Calculated properties

Compound & Space group & Method & ΔH_f [eV/atom] \\
\hline
Cs6FeMo2O10 & P1, No. 1 & r2SCAN+U & -2.0 \\
Ge4La3Li3Zn2 & P-3m1, No. 164 & r²SCAN & -0.7 \\
Cl5CrTl3 & I4/mcm, No. 140 & r2SCAN+U+rVV10 & -1.1 \\
chromium diselenide (CrSe2) & I-42d, No. 122 & GGA-PBE & -0.2 \\